Calculated properties

Within HSE06, neutral Hf on the Ti site in triclinic Ti₂Hf₂N₃ (P1̄) (35 atoms per supercell) is found to have a density of states within about 0.4 eV of the Fermi energy of 0.324 states/eV per atom.
A Cd substitutional on Mg in tetragonal Sn₂LaMg (I4̄2m) (1-in-8 replacement) was studied in r²SCAN, where its density of states within about 0.4 eV of the Fermi energy equals 0.283 states/eV per atom.
Within SCAN+rVV10, a Ga substitutional on Ge in A15 Cr₃Ge (1-in-8 replacement) is found to have a density of states within about 0.4 eV of the Fermi energy of 0.716 states/eV per atom.
Within OFR2, Nb substituting for Zr in HfZrAg2 (P4mm) (10% Nb) is found to have a density of states within about 0.4 eV of the Fermi energy of 0.531 states/eV per atom.
Within EV93, a neutral H interstitial in monoclinic NiHf₂Si₂ (C2/m) (30 atoms per supercell) (remark: doubtful: the average over energy may be far from the value at the Fermi level itself, and can even change the other way) is found to have a density of states within about 0.4 eV of the Fermi energy of 0.468 states/eV per atom.
A neutral C interstitial in Mo12PtSi3 (Pmmm) (32-atom cell) was studied in r²SCAN, where its density of states within about 0.4 eV of the Fermi energy equals 0.484 states/eV per atom.
tetragonal Al₄ZnNi (I4₁/amd) was studied in PBEsol, where its density of states within about 0.4 eV of the Fermi energy equals 0.304 states/eV per atom, its Hill-averaged shear modulus GH equals 53.53 GPa, its isotropic Young's modulus in the Voigt–Reuss–Hill (VRH) scheme equals 136.1 GPa, its second-order elastic constant C11 equals 146.9 GPa, its second-order elastic constant C12 equals 76.09 GPa and its second-order elastic constant C13 equals 69.64 GPa.
A Zn substitutional on Al (12-fold site) in monoclinic Al₈Mn₄Sc (C2/m) (1-in-16 replacement) was studied in optB86b-vdW, where its density of states within about 0.4 eV of the Fermi energy equals 0.694 states/eV per atom.
Within HSE06, tetragonal Sn₃CuPd₁₂ (P4/mmm) is found to have a density of states within about 0.4 eV of the Fermi energy of 0.464 states/eV per atom.
Within HSE06, tetragonal Cu₆CaSi₂ (P4/mmm) is found to have a density of states within about 0.4 eV of the Fermi energy of 0.228 states/eV per atom.
An Au substitutional on Pd in tetragonal Bi₂Pd₄Sr (I4/mcm) (12.5% Au doping) was studied in mTASK, where its density of states within about 0.4 eV of the Fermi energy equals 0.425 states/eV per atom.
Within r2SCAN+rVV10, neutral Pt on the Fe site in tetragonal Ni₃Pt₄Fe (I4/mmm) (32 atoms per supercell) is found to have a density of states within about 0.4 eV of the Fermi energy of 0.900 states/eV per atom, a spin polarization around the Fermi energy of -55.64 %, a total spin magnetic moment of the cell of 27.26 Bohr magnetons and a maximum atom-resolved spin moment of 3.459 Bohr magnetons.
Within WC, a Bi substitutional on As in tetragonal ZrYAs (P4/nmm) (1-in-8 replacement) is found to have a density of states within about 0.4 eV of the Fermi energy of 0.814 states/eV per atom.
A neutral Zn-site vacancy (6-fold site) in hexagonal Zn₆Cu₆Mg (P6/mmm) (39 atoms per supercell) was studied in PBEsol, where its density of states within about 0.4 eV of the Fermi energy equals 0.297 states/eV per atom.
A Pt substitutional on Ni in Heusler Ni₂LiGe (1-in-16 replacement) was studied in OFR2, where its density of states within about 0.4 eV of the Fermi energy equals 0.587 states/eV per atom.
cubic RhNb₃ (Pm3̄n) was studied in LDA, where its density of states within about 0.4 eV of the Fermi energy equals 0.916 states/eV per atom.
A Cr substitutional on Nb in cubic Mn₄NbZr (F4̄3m) (1-in-4 replacement) was studied in PBEsol, where its density of states within about 0.4 eV of the Fermi energy equals 1.393 states/eV per atom, its spin polarization around the Fermi energy equals 12.18 %, its total spin magnetic moment of the cell equals 11.04 Bohr magnetons and its maximum atom-resolved spin moment equals 1.923 Bohr magnetons.
tetragonal AuPd₃Ca₂Si₄ (P4̄m2) was studied in r2SCAN+SOC, where its density of states within about 0.4 eV of the Fermi energy equals 0.444 states/eV per atom.
Within AM05, an Au substitutional on Al in orthorhombic AlPd₂ (Pnma) (1-in-8 replacement) is found to have a density of states within about 0.4 eV of the Fermi energy of 0.367 states/eV per atom.
orthorhombic PdNiY₂As₂ (Pmc2₁) was studied in r2SCAN-L, where its density of states within about 0.4 eV of the Fermi energy equals 0.392 states/eV per atom.
Neutral Si on the Ge site in monoclinic Ni₂Co₂GeSi₃ (Pm) (32 atoms per supercell) was studied in r²SCAN, where its density of states within about 0.4 eV of the Fermi energy equals 0.311 states/eV per atom.
A Ga substitutional on Au in cubic InAu₂Ca (Fm3̄m) (1-in-16 replacement) was studied in LDA, where its density of states within about 0.4 eV of the Fermi energy equals 0.375 states/eV per atom.
Within PBEsol, a neutral Sc-site vacancy in cubic Cr₄TaSc (F4̄3m) (24 atoms per supercell) is found to have a density of states within about 0.4 eV of the Fermi energy of 0.997 states/eV per atom.
Within vdW-DF, trigonal discandium carbide (Sc₂C) (P3̄m1) is found to have a density of states within about 0.4 eV of the Fermi energy of 0.848 states/eV per atom.
A neutral Cu-site vacancy in hexagonal Zn₃Cu₂Ca (P6/mmm) (36 atoms per supercell) was studied in r2SCAN-L, where its density of states within about 0.4 eV of the Fermi energy equals 0.449 states/eV per atom.
4H-barium ruthenate was studied in r²SCAN, where its density of states within about 0.4 eV of the Fermi energy equals 0.587 states/eV per atom.
A Bi substitutional on Sb (5-fold site) in tetragonal Rh₄ZrLa₂Sb₃ (P4̄m2) (1-in-9 replacement) was studied in HISS, where its density of states within about 0.4 eV of the Fermi energy equals 0.432 states/eV per atom.
A vanadium substitutional on Ti (site 3 of 4) in rhombohedral Ti₄Zr₃HfN₈ (R3m) (8.33% V doping) was studied in r²SCAN, where its density of states within about 0.4 eV of the Fermi energy equals 0.380 states/eV per atom.
Within r2SCAN+SOC, a Cd substitutional on Zn in tetragonal ZnAgSc₄ (P4/mmm) (1-in-4 replacement) is found to have a density of states within about 0.4 eV of the Fermi energy of 1.292 states/eV per atom.
A neutral Pt-on-Se antisite (site 7 of 9) in Pt5Se9Te (P1) (30-atom cell) was studied in LDA, where its density of states within about 0.4 eV of the Fermi energy equals 0.247 states/eV per atom.
Ti2NbFe (Cmmm) was studied in HSE06, where its density of states within about 0.4 eV of the Fermi energy equals 0.547 states/eV per atom.
Within r²SCAN, a neutral Sc interstitial in Sc8N5 (R-3m) (52-atom cell) is found to have a density of states within about 0.4 eV of the Fermi energy of 0.403 states/eV per atom.